Formula	Space group	Theory	Remark	Result
Mg4ZnSTe3Se	P1	SevenNet-l3i5 (machine-learned potential)	-	shear modulus (Hill average) 15.80 GPa; Young's modulus (Hill average) 41.64 GPa; highest zone-centre vibration of the computed cell 293.6 cm⁻¹; energy of mixing from Mg4ZnSSe4 and Mg4ZnSTe4 in the P1 structure 11.23 meV/atom; Poisson's ratio (Hill average) 0.318; longitudinal speed of sound in a polycrystal 4.008 km/s
Co3Hg2ZnZr3	Amm2	r²SCAN	doubtful	shear modulus (Hill average) 52.17 GPa; Young's modulus (Hill average) 137.1 GPa; highest zone-centre vibration of the computed cell 254.8 cm⁻¹; Poisson's ratio (Hill average) 0.314; longitudinal speed of sound in a polycrystal 4.386 km/s; transverse speed of sound in a polycrystal 2.285 km/s
HfMn2Ti3	P4/mmm	PET-OMat-S (machine-learned potential)	-	shear modulus (Hill average) 36.57 GPa; Young's modulus (Hill average) 99.91 GPa; elastic constant C11 231.1 GPa; elastic constant C12 83.36 GPa; elastic constant C13 83.40 GPa; elastic constant C33 169.0 GPa
Pt3Rh5	P4/mmm	PET-OMAD-S (machine-learned potential)	-	shear modulus (Hill average) 139.9 GPa; Young's modulus (Hill average) 361.7 GPa; elastic constant C11 496.8 GPa; elastic constant C12 161.4 GPa; elastic constant C13 216.4 GPa; elastic constant C33 429.3 GPa
C2GeLa2Si3Ta4	I4mm	PET-MAD-S 1.6 (machine-learned potential)	-	shear modulus (Hill average) 83.78 GPa; Young's modulus (Hill average) 209.1 GPa; highest zone-centre vibration of the computed cell 737.4 cm⁻¹; energy of mixing from LaTa2Si2C and LaTa2Ge2C in the P4/mmm structure -1.010 meV/atom; Poisson's ratio (Hill average) 0.248; longitudinal speed of sound in a polycrystal 5.173 km/s
BaIn2PtRh	P4/nmm	PET-OMat-S (machine-learned potential)	-	shear modulus (Hill average) 18.46 GPa; Young's modulus (Hill average) 50.86 GPa; elastic constant C11 101.6 GPa; elastic constant C12 50.55 GPa; elastic constant C13 55.91 GPa; elastic constant C33 96.32 GPa
HfTe6Ti2Zr	Pm	PET-OMat-S (machine-learned potential)	-	shear modulus (Hill average) 28.57 GPa; Young's modulus (Hill average) 70.71 GPa; highest zone-centre vibration of the computed cell 266.4 cm⁻¹; energy of mixing from ZrTiTe3 and HfTiTe3 in the P21/m structure -0.340 meV/atom; Poisson's ratio (Hill average) 0.238; longitudinal speed of sound in a polycrystal 3.426 km/s
As2Ga2InSb	Cm	PET-OMat-S (machine-learned potential)	-	shear modulus (Hill average) 29.46 GPa; Young's modulus (Hill average) 73.83 GPa; Poisson's ratio (Hill average) 0.253; Vickers hardness (empirical estimate) 4.448 GPa; longitudinal speed of sound in a polycrystal 4.116 km/s; transverse speed of sound in a polycrystal 2.367 km/s
TaTiFe	Imma	PET-OMat-S (machine-learned potential)	-	shear modulus (Hill average) 76.17 GPa; Young's modulus (Hill average) 199.3 GPa; Poisson's ratio (Hill average) 0.308; longitudinal speed of sound in a polycrystal 5.101 km/s; transverse speed of sound in a polycrystal 2.684 km/s; elastic Debye temperature 363.1 K
Fe2PtRe	C2/m	PET-OMat-S (machine-learned potential)	not the ground state	shear modulus (Hill average) 111.9 GPa; Young's modulus (Hill average) 272.9 GPa; highest zone-centre vibration of the computed cell 271.9 cm⁻¹; energy of mixing from ReFe and PtFe in the Pmma structure 110.6 meV/atom; Poisson's ratio (Hill average) 0.220; longitudinal speed of sound in a polycrystal 4.416 km/s
F5KRb4	I4/mmm	SevenNet-l3i5+D3(BJ) (machine-learned potential)	-	shear modulus (Hill average) 14.69 GPa; Young's modulus (Hill average) 37.26 GPa; elastic constant C11 45.16 GPa; elastic constant C12 24.26 GPa; elastic constant C13 10.77 GPa; elastic constant C33 58.67 GPa
BiIn6Sb2Se3	C2/m	PET-MAD-S 1.6 (machine-learned potential)	-	shear modulus (Hill average) 29.24 GPa; Young's modulus (Hill average) 74.65 GPa; highest zone-centre vibration of the computed cell 159.3 cm⁻¹; Poisson's ratio (Hill average) 0.277; longitudinal speed of sound in a polycrystal 3.660 km/s; transverse speed of sound in a polycrystal 2.034 km/s